We ran PBEsol on HSE06 geometries on a vacancy–fluorine defect pair (V_Si–F_i) in Si (silicon) (charge 0, spin 1/2, about Cs symmetry, nucleus: Si with 3 Si at 2.32 to 2.33 Å, with the most spin) and found that its ∫(ρ↑ − ρ↓) dV over the atom's Voronoi cell is 0.400 electrons.